| crystal | symmetry | case | theory | remark | result |
|---|---|---|---|---|---|
| gas-phase dissociation P(iPr)Cl2 → PCl2 + iPr | - | - | PBE0-D3(BJ)//ωB97X-D3(BJ) | not checked against measurements | bond dissociation energy at 0 K 2.66 eV |
| neutral complex [Ti(C₆H₅O₇)(OH)(H₂O)₂] in water | - | octahedral, singlet, ligand bound by 1 alcohol O and 2 carboxyl O, protonated at carboxyl O; ligand, in any protonation state: citrate | ωB97M-V/SMD//B3LYP-D4 with 12 explicit outer waters | - | total intrinsic atomic orbital (IAO) charge on the outer waters 0.19 e |
| polar orthorhombic (Pca21) HfO₂ | - | (011) film, +1% epitaxial strain | r²SCAN | not checked against measurements | cell parameter a 5.299 angstrom; cell length b 5.032 angstrom; lattice constant c 5.068 angstrom |
| β-Si3N4(0001) with 6.0 NH2 and 6.0 NH per nm² | - | reaction N-H* + SiI4 → N-SiI3* + HI (first ligand exchange), 1.50 nm² cell | RPBE//r²SCAN+rVV10 | not checked against measurements | adsorption energy of the reactant before it reacts (negative values mean binding) 0.25 eV; energy change on going from the separated reactants to the separated products 0.57 eV; energy of the adsorbed products relative to the separated reactants, before desorption 0.78 eV; desorption energy E_des (gaseous product) -0.21 eV |
| *Ti(NH₂)Cl₄ → *Ti(NH₂)Cl₃ + *Cl on the N/Ti-terminated TiN(100) facet | - | - | optB88-vdW//rev-vdW-DF2 | the same calculation in rev-vdW-DF2 missed its lab check | forward activation barrier from the adsorbed reactant 0.70 eV |
| hydroxylated α-Al2O3(0001), with 15.3 bridging OH per nm² | - | reaction O-AlMe2* + H2O → O-AlMe(OH)* + CH4 (co-reactant's ligand exchange; following O-H* + AlMe3 → O-AlMe2* + CH4; the grafted Al is bonded to one O and one OH of the surface), 1.37 nm² cell | r²SCAN+rVV10 | - | formed Al-O bond length in the final state (FS) 1.73 angstrom |
| wurtzite GaN | P6₃mc | Os-for-Ga substitution, spin-polarized, total moment 2 μB at charge state +3 and 1 μB at charge state +2 | r²SCAN | such values missed their lab check | Franck–Condon relaxation energy in charge state +3 after a vertical transition from charge state +2 0.48 eV; electron–phonon coupling strength (Huang–Rhys factor) in charge state +3, from the geometry of charge state +2 12; effective mode energy in charge state +3, one-dimensional +3/+2 configuration coordinate 32 meV; Franck–Condon relaxation energy in charge state +2 after a vertical transition from charge state +3 0.47 eV; electron–phonon coupling strength (Huang–Rhys factor) in charge state +2, from the geometry of charge state +3 12; effective mode energy in charge state +2, one-dimensional +3/+2 configuration coordinate 32 meV |
| InGaZnO₄ | P2/m | complex formed by interstitial O and an Al-for-Zn substitution, Ga and Zn ordered in rows, charge 0, spin 1/2, about C1 symmetry, nucleus: Al with 5 O at 1.79 to 1.87 Å, part of the defect, 1.79 Å from the atom with the most spin | r²SCAN on HSE06 geometries | this charge is never the stable one | aluminum-27 nuclear quadrupole coupling eQV_zz/h 9.41 MHz; N↑ − N↓ in the atom's Voronoi cell -0.008 electrons |
| gaseous CH3C(CH3)NC(CH3)O | - | N₂ bath gas at 100 Pa, reactant at 10 Pa | unimolecular rate theory on PBE0-D3(BJ) | the same calculation in ωB97M-V missed its lab check on main-group rates; faster routes may be missing | log10 of the upper-bound overall first-order rate of one-step unimolecular decomposition in s⁻¹ at 100 °C -21.4; log10 of the upper-bound overall first-order rate of one-step unimolecular decomposition in s⁻¹ at 200 °C -12.8; log10 of the upper-bound overall first-order rate of one-step unimolecular decomposition in s⁻¹ at 300 °C -7.2; log10 of the upper-bound overall first-order rate of one-step unimolecular decomposition in s⁻¹ at 400 °C -3.2; lower-limit temperature for total one-step unimolecular decomposition at 0.01 s⁻¹ 440 °C |
| Co | Fm-3m | free-standing 0.46 nm diameter [110] nanowire, 4 atoms per repeat | GGA-PBEsol | - | fraction of bulk bonds broken in the ideal cut (bond cutoff 2.94 Å) 46 %; fraction of undercoordinated atoms in the ideal bulk-cut structure 100 % |
| the gas-phase reaction Sn(tBu)(NMe2)3 → Sn(tBu)(NMe2)2 + NMe2 | - | - | a collision-limit estimate on r²SCAN-D4//PBE0-D3(BJ) | not checked against measurements | upper-bound log10 k(p→∞) at 200 °C, with k in s⁻¹ -1.2; upper-bound log10 k(p→∞) at 300 °C, with k in s⁻¹ 2.6; upper-bound log10 k(p→∞) at 400 °C, with k in s⁻¹ 5.3 |
| polar orthorhombic (Pca21) Hf0.5Zr0.5O2 with Ga on 6.25% of the cation sites and compensating vacancies on 1.56% of the O sites | - | (111) film at +2% biaxial strain, one quasi-random Hf15Zr15Ga2O63 cell, single domain, axis 1 the long one and 3 along the polarization as counted from fluorite | r²SCAN | not checked against measurements | e31 piezoelectric coefficient -5.53 C m⁻²; e32 piezoelectric coefficient -4.69 C m⁻²; e15 piezoelectric coefficient -0.79 C m⁻²; e24 piezoelectric coefficient 0.76 C m⁻² |
| monoclinic ZrO₂ | P2₁/c | complex formed by the O vacancy and a N-for-O substitution, charge state -1, at the O site coordinated by 4 Zr at 2.15–2.27 Å | r²SCAN | - | Bader charge on a single O atom at 3.9 Å from the defect centre -1.37 e; Bader charge on a single O atom at 4.0 Å from the defect centre -1.36 e; Bader charge on a single O atom at 5.4 Å from the defect centre -1.31 e |
| CsCl-type RuAl Σ3 (111)[11̄0] symmetric tilt boundary with interstitial N | - | GB solute coverage = 1.62 atoms nm⁻² | LAK + Landauer transport | the same calculation in r2SCAN missed its lab check on pure metals' clean boundaries; the solute hardly binds there; the solute's site lies off the boundary plane; may not be converged | solute-induced increase in specific grain boundary resistance -0.15 fΩ m²; specific resistance 1.37 fΩ m²; mean electron reflection probability 65.6 %; G/A (Landauer) 0.4772 ×10¹⁵ S/m² |
| diamond cubic Si | Fd-3m | Sn on Si's site next to interstitial C, charge +1, Cs symmetry | HSE06 at r²SCAN's lattice | - | average distance between the defect C and its 3 neighbouring Si atoms in a supercell of 64 lattice sites sampled at a single k-point 1.806 angstrom |
| zircon-type HfSiO₄ | - | Si vacancy, overall spin moment 1 μB when the defect charge is -1, 2 μB when it is -2, metastable arrangement when it is -1 | HSE | may be a broken-symmetry spin state; one charge is never the lowest (negative U); the spin is unsure; such values missed their lab check | 0 K emission peak width (FWHM) for capture of a CBM electron by the -1 charge state 0.45 eV; PL band width W(0 K) for hole capture by the -2 state 0.46 eV |
| SiGe (F-43m) with 6.25% of the Ge atoms replaced by P (1.5×10²¹ cm⁻³) | - | long-range-ordered alloy, regularly spaced neutral dopants, constrained to the pristine r2SCAN cell, no SO coupling | LAK on r²SCAN geometries | not checked against measurements | number of free electrons donated by each dopant atom 1 |
| gaseous GaHEt | - | name: ethylhydridogallium | r²SCAN-D4//ωB97X-D3(BJ) | not checked against measurements | vertical ionization energy 7.40 eV; first adiabatic ionization energy 6.43 eV; VEA 0.56 eV; adiabatic electron affinity 0.99 eV; anion vertical electron detachment energy (VEDE) 1.28 eV |
| amorphous InGaZnO_x (In/Ga/Zn molar ratio 2/2/1) | - | 13 non-hydroxyl O atoms (those within 4 Å of the defect) at interstitial H (charge +1; as a hydroxyl; nearest metals Zn at 2.3 Å, Zn at 2.5 Å, In at 2.7 Å, Ga at 2.9 Å and Ga at 3.0 Å) | r²SCAN | not checked against measurements; a learned potential made the glass; includes a lasting rearrangement of the glass; without the cell's charged background, about 0.2 eV higher per unit of positive charge | mean O 1s ΔBE (initial state, same atoms, defective minus defect-free) 0.19 eV |
| SiHI₂ adsorbed on (112)-oriented, Si-terminated tetragonal MoSi₂ after prior adsorption of 12.1 O atoms/nm² | - | in-plane cell area 1.24 nm² | r²SCAN+rVV10//rev-vdW-DF2 | the same calculation in rev-vdW-DF2 missed its lab check on clean surfaces; the surface itself rearranges; an adsorbed state may be short-lived; the layer has a lower arrangement that the search missed; may include a further rebuilding of the surface | adsorption energy difference from the bare surface (positive if weaker) 0.64 eV |
| Al | Fm3̄m | substitutional Cd atom | r²SCAN | - | defect relaxation volume (216-site supercell) 7.4 Å3; minimum interatomic distance between the defect atom and Al 2.88 angstrom |
| zinc-blende SiGe | F-43m | B on Ge's site next to a vacancy of Si, an ordered alloy, charge -1, spin 1, about C3v symmetry, nucleus: Si with 4 Ge at 2.40 to 2.41 Å, 6.2 Å from the atom with the most spin, mean of 6 alike | HSE | the ground state is unsure | N↑ − N↓ in the atom's Voronoi cell 0.018 electrons; s contribution to the site's PAW-sphere spin magnetisation 0.001 electrons; PAW-sphere p spin population of the atom 0.007 electrons |
| gas-phase ligand exchange NbH3Cp2 + SiH3N(CH3)2 → NbH2(N(CH3)2)Cp2 + SiH4 | - | - | ωB97M-V//ωB97X-D3(BJ) | - | Eckart κ(T) for the highest transition state at T = 100 °C 1.1; Eckart κ(T) for the highest transition state at T = 200 °C 1; Eckart κ(T) for the highest transition state at T = 300 °C 1; Eckart κ(T) for the highest transition state at T = 400 °C 1 |
| single gas-phase pair of neutral Ar and Zr atoms | - | b = 0 trajectory on the lowest electronic state found, as a function of relative translational energy | scalar-relativistic ωB97M-V | not checked against measurements | classical turning point at 1000 eV 0.550 angstrom; classical turning point at 3000 eV 0.3761 angstrom |